DFT results

Q: What does HSE06 ΔSCF on r²SCAN geometries give for a Zn atom (neighbours O at 1.92, 1.97, 2.20 and 2.48 Å; H at 1.66 Å; nearest metal Zn at 2.75 Å; 1.66 Å from the defect) at an O vacancy holding one H (charge +1; as H on metal; the missing O was bonded to 5 Zn; nearest metals Zn at 1.9 Å, Zn at 2.0 Å, Zn at 2.1 Å, Zn at 2.4 Å and Zn at 2.5 Å) in amorphous InZnO_x (In/Zn = 1/2) (remark: not checked against measurements; a learned potential made the glass; without the cell's charged background, about 0.2 eV higher per unit of positive charge)?
A: The Zn 2p binding energy relative to the average for zinc in the defect-free film is 0.25 eV.

Q: What does r²SCAN ΔSCF give for a Zn atom (neighbours O at 1.93, 1.97 and 2.01 Å; H at 1.65 Å; nearest metal Zn at 2.77 Å; 1.65 Å from the defect) at interstitial H (charge -1; as H on metal; nearest metals Zn at 1.6 Å, Ga at 1.7 Å, Ga at 3.5 Å, In at 3.5 Å and In at 3.6 Å) in a-InGaZnO (In:Ga:Zn = 1:1:2) (remark: not checked against measurements; a learned potential made the glass; usually not the lowest form at this charge; without the cell's charged background, about 0.2 eV higher per unit of positive charge)?
A: The Zn 2p binding energy relative to the average for zinc in the defect-free film is -0.15 eV.

Q: What does HSE06 ΔSCF on r²SCAN geometries give for substitutional carbon on the oxygen site paired with substitutional zinc on the aluminum site in α-aluminum oxide (charge +1, atom: Zn with 5 O at 1.86 to 2.32 Å and 1 C at 2.01 Å, part of the defect) (remark: such values missed their lab check, which had only other elements)?
A: The ΔEB(Zn 2p) relative to Zn_Al (q = -1) is 1.23 eV.

Task: estimate the PBEsol ΔSCF on HSE06 geometries result for a Zn atom (bonded to 4 O at 1.92 to 2.19 Å; 3.3 Å from the defect's centre; 6.2 Å into the amorphous InGaZnO4 from the interface) at an O vacancy with added 2 H (charge +4; 6.0 Å into the amorphous InGaZnO4 from the interface) in a stack of all-amorphous SiO2-on-InGaZnO4 stack (remark: atoms' shifts narrowly missed their lab check; one small model of the interface; includes a wider rearrangement of the stack; an unsure alignment; the passivant doesn't stay bonded at the defect).
Answer: Zn 2p CLS vs. the same atom with the defect absent 0.98 eV, contribution of initial-state effects to the zinc 2p XPS shift compared with the same atom without the defect 1.02 eV and screening part of the defect-induced Zn 2p core-level shift (same atom, with vs. without the defect) -0.04 eV

Task: estimate the LAK ΔSCF on r²SCAN geometries result for a Zn atom (neighbours O at 1.83, 1.84 and 1.93 Å; nearest metal Zn at 3.13 Å; 2.41 Å from the defect) at an O vacancy (charge +2; the missing O was bonded to 1 In and 3 Zn; nearest metals Zn at 1.9 Å, Zn at 2.3 Å, Zn at 2.4 Å, In at 2.5 Å and In at 3.3 Å) in amorphous InZnO_x (In/Zn = 2/1) (remark: not checked against measurements; a learned potential made the glass; without the cell's charged background, about 0.2 eV higher per unit of positive charge).
Answer: Zn 2p binding energy relative to the average for zinc in the defect-free film 0.47 eV

Q: What does HSE06 ΔSCF on r²SCAN geometries give for a Zn atom (neighbours O at 1.92, 1.94 and 1.95 Å; H at 1.65 Å; nearest metal In at 2.90 Å; 1.65 Å from the defect) at an O vacancy holding one H (charge +1; as H on metal; the missing O was bonded to 3 In and 1 Zn; nearest metals Zn at 1.8 Å, In at 2.2 Å, In at 2.3 Å, In at 2.8 Å and In at 2.9 Å) in amorphous InZnO_x (In/Zn = 1/1) (remark: not checked against measurements; a learned potential made the glass; without the cell's charged background, about 0.2 eV higher per unit of positive charge)?
A: The Zn 2p binding energy relative to the average for zinc in the defect-free film is 0.50 eV.

Q: What does r²SCAN ΔSCF give for a Zn atom (neighbours O at 1.93, 1.99 and 1.99 Å; H at 1.66 Å; nearest metal Zn at 2.82 Å; 1.66 Å from the defect) at an O vacancy holding one H (charge -1; as H on metal; the missing O was bonded to 1 In and 3 Zn; nearest metals In at 1.5 Å, Zn at 1.8 Å, Zn at 1.9 Å, Zn at 2.2 Å and In at 3.3 Å) in amorphous InZnO_x (In/Zn = 1/3) (remark: not checked against measurements; a learned potential made the glass; it may ionize in a larger cell; metals trap two of the electrons, and in HSE06 such forms are almost never as stable as charge +1; without the cell's charged background, about 0.2 eV higher per unit of positive charge)?
A: The Zn 2p binding energy relative to the average for zinc in the defect-free film is 0.09 eV.

Q: What does LAK ΔSCF on r²SCAN geometries give for a Zn atom (neighbours O at 1.93, 1.95 and 1.96 Å; H at 1.68 Å; nearest metal Ga at 3.05 Å; 1.68 Å from the defect) at an O vacancy holding one H (charge -1; as H on metal; the missing O was bonded to 2 In, 1 Ga and 1 Zn; nearest metals Zn at 1.9 Å, In at 2.3 Å, In at 2.3 Å, Ga at 2.5 Å and In at 3.4 Å) in a-InGaZnO (In:Ga:Zn = 1:2:1) (remark: not checked against measurements; a learned potential made the glass; it may ionize in a larger cell; metals trap two of the electrons, and in HSE06 such forms are almost never as stable as charge +1; without the cell's charged background, about 0.2 eV higher per unit of positive charge)?
A: The Zn 2p binding energy relative to the average for zinc in the defect-free film is -0.10 eV.

Task: estimate the LAK ΔSCF on r²SCAN geometries result for a Zn atom (with a share of the trapped electrons; neighbours O at 1.97, 2.12 and 2.18 Å; nearest metal Zn at 2.46 Å; 1.78 Å from the defect) at an O vacancy holding one H (charge -1; as H on metal; the missing O was bonded to 4 Zn; nearest metals Zn at 1.6 Å, Zn at 1.8 Å, Zn at 2.1 Å, Zn at 2.3 Å and Zn at 3.1 Å) in amorphous GaZnO_x (Ga/Zn = 1/5) (remark: not checked against measurements; a learned potential made the glass; it may ionize in a larger cell; metals trap two of the electrons, and in HSE06 such forms are almost never as stable as charge +1; without the cell's charged background, about 0.2 eV higher per unit of positive charge).
Answer: Zn 2p binding energy relative to the average for zinc in the defect-free film 0.20 eV

Task: estimate the HSE06 ΔSCF on r²SCAN geometries result for a Zn atom (with a share of the trapped electrons; neighbours O at 1.95, 1.96 and 2.34 Å; nearest metal In at 2.53 Å; 0.93 Å from the defect) at an O vacancy with one H 2.9 Å away (charge -1; as H on metal; the missing O was bonded to 2 In and 2 Ga; the metals nearest to the vacant site are Zn at 0.9 Å, In at 2.2 Å, In at 2.4 Å, Ga at 2.6 Å and Zn at 3.4 Å) in amorphous In-Ga-Zn oxide (In:Ga:Zn = 2:3:1) (remark: not checked against measurements; a learned potential made the glass; metals trap two of the electrons, and in HSE06 such forms are almost never as stable as charge +1; without the cell's charged background, about 0.2 eV higher per unit of positive charge).
Answer: Zn 2p binding energy relative to the average for zinc in the defect-free film 0.26 eV